Simulation summary

formula & space group & system & theory & remark & mean density of states in a window of roughly ±0.2 eV centred on EF [states/eV per atom] \\
\hline
rhombohedral AgCuZn₂ & R3̄m, No. 166 & (112̄0) surface plane, 8.2 Å thick film & r²SCAN & doubtful & 0.284 \\
rhombohedral silicon monotelluride (SiTe) & R3̄m, No. 166 & 2D sheet, number of layers: 1 & r2SCAN+rVV10 & - & 0.102 \\
SrRhZn & - & (100) surface slab, thickness: approx. 9 Å, indexing: ordered cell, substitution: Cu for outermost Rh & HSE12s & doubtful & 0.560 \\
rhombohedral Co₂ZnSn₄ & R3̄m, No. 166 & - & r2SCAN+rVV10 & - & 0.456 \\